DFT results

Crystal; Symmetry; Case; Functional; ¹⁷O A_iso [MHz]; ¹⁷O axial hyperfine parameter b with A∥ = a + 2b [MHz]; e²qQ/h for ¹⁷O [MHz]; Quadrupole asymmetry parameter; Voronoi spin population of the atom [electrons]; p contribution to the site's PAW-sphere spin magnetisation [electrons]
α-quartz SiO2; P3221; Cr on Si's site, charge 0, spin 1, about C2 symmetry, nucleus: O with 1 Si at 1.62 Å and 1 Cr at 1.74 Å, 1.74 Å from the atom with the most spin, mean of 2 alike, the higher in isotropic coupling's size of 2 such; HSE06; 1.77; 3.12; -4.39; 0.45; 0.039; 0.019